DFT results

compound; space group; system; theory; remark; result
non-crystalline In-Ga oxide of metal composition In:Ga = 1:5; -; O atom (bonded to 1 In and 2 Ga at 1.80 to 2.18 Å), defect-free, quenched sample 3; HSE06 on r2SCAN geometries; "such values missed their lab check; a learned potential made the glass"; electric quadrupole coupling constant C_Q of the O-17 nucleus 4.64 MHz
HfB2; P6/mmm; Cr in an interstitial position; PBEsol on r2SCAN geometries; "not checked against measurements; may not be converged with the cell's size; it pushes an atom of B off its site"; heat of solution of Cr from bulk chromium 10.21 eV
rutile TiO2; P42/mnm; Mn on Ti's site, net spin 4 μB at charge +1 and 3 μB at charge 0; DD-r2SCAN; "the same atoms are lower as another defect; depends on the cell's size; such barriers missed their lab check, and real ones can be far lower"; classical electron capture barrier at charge +1 from the configuration coordinate diagram 1.28 eV
rhombohedral AlLaO3; R-3c; Cr on the Al site, net spin 1 μB at charge +2 and 2 μB at charge +1; DD-r2SCAN; "a lower electronic state was found; such values missed their lab check"; emission FWHM at 0 K for electron capture in charge state +2 0.56 eV
reaction Ti(N(CH3)2)(NH3)(Cp)* → Ti(N(CH3)2)(Cp)* + NH3* on N/Ti-terminated TiN(100); -; -; optB88-vdW//rev-vdW-DF2; this method puts whole depositions too far uphill; reaction energy for separately adsorbed reactants and products -0.42 eV
amorphous In-Zn oxide (In:Zn = 1:3); -; "Zn atom (bonded to 4 O; 3.97 Å from the defect) at interstitial H (charge -1; as H on metal; nearest metals Zn at 1.7 Å, In at 1.9 Å, Zn at 2.2 Å, In at 2.5 Å and Zn at 2.9 Å)"; LAK on r2SCAN geometries; "such values missed their lab check; a learned potential made the glass; usually not the lowest form at this charge"; C_Q(⁶⁷Zn) 26.5 MHz
HfZrO4; Pc; Au on Hf's site, net spin 0 μB at charge +1 and 1 μB at charge 0; DFT-r2SCAN; such values missed their lab check; "reorganization energy in charge state +1, from the optimized geometry of charge state 0 0.98 eV; Huang–Rhys factor on the q = +1 potential energy surface, starting from the q = 0 structure 27; effective harmonic phonon energy of the q = +1 potential energy curve in the +1/0 configuration coordinate diagram 30 meV; reorganization energy in charge state 0, from the optimized geometry of charge state +1 1.42 eV; Huang–Rhys factor on the q = 0 potential energy surface, starting from the q = +1 structure 51; effective harmonic phonon energy of the q = 0 potential energy curve in the +1/0 configuration coordinate diagram 24 meV"
an α-In2Se3-type monolayer of GaInSSe2 (Se-Ga-S-In-Se from the bottom); -; the polar form is the one with its fourfold metal below, in a form with the polarity reversed, on its own relaxed lattice; r2SCAN+rVV10; not checked against measurements; energy relative to the polar phase 589.06 meV per 5-atom cell
fivefold site of CrF3(01-12); -; reaction Cr(CH3)2* + F* → Cr vacancy + CrF(CH3)2(g) at a top Cr atom (originally bonded to 5 F), 1.27 nm² cell; HSE06-D3(BJ)//r2SCAN+rVV10; "not checked against measurements; a state may be metastable; includes a rearrangement of the surface"; energy cost of releasing the etch product from the surface into the gas phase 3.88 eV
aminated (001) surface of monoclinic HfO2 with 3.8 bridging NH2 and 3.8 bridging OH groups per nm²; -; O atom (bonded to C) of intact adsorbed CO2, coverage 0.95 per nm²; HSE06 ΔSCF on r2SCAN+rVV10 geometries; "not checked against measurements; the surface is metastable, as it has a lower form; at best metastable, as a reacted form is lower"; O 1s core-electron binding energy shift (ΔCEBE) relative to O bound to C in an isolated CO2 molecule -5.77 eV
elementary step Si3H8(ads) + I(ads) → SiH3SiH2SiH2(ads) + HI(ads) on tetragonal MoSi2(112) (Si termination) precovered with 5.6 I nm⁻²; -; 1.24 nm² cell; rev-vdW-DF2; "this method missed its lab check on clean surfaces' barriers; the surface itself rearranges; the layer rearranges into a higher form than its reference, and a lower one may exist; the barrier may be far too high, as the path may not begin at the reactant's lowest pose; the search may have missed a lower arrangement of the layer"; "Ea relative to separately adsorbed reactants 1.37 eV; reverse barrier referenced to the products adsorbed separately 0.83 eV"
Cu2O; Pn-3m; Mg on the Cu site, net spin 1 μB at charge 0 and 0 μB at charge -1, in a metastable form at charge -1; HISS; "it has rearranged away from the named sites; this method missed its lab check"; "(0/-) charge transition level above the VBM 2.33 eV; (0/-) charge transition level below the CBM 0.52 eV"